We ran r²SCAN+rVV10 on free-standing Al2O3(001) (θ parent phase, C2/m, thickness of 6 cation layers) (2×1 slab supercell, top and bottom each binding 2 NH3 per 34 Å² cell, (hkl) in the 11.8 × 2.9 × 5.6 Å setting) (remark: not checked against measurements; sensitive to the arrangement of H; the k-mesh can miss a band edge) and found that its VBM depth below the mean vacuum level of the two faces is 5.28 eV, its electron affinity averaged over both surfaces is 0.73 eV and its theoretical energy gap (counting any surface states) is 4.56 eV.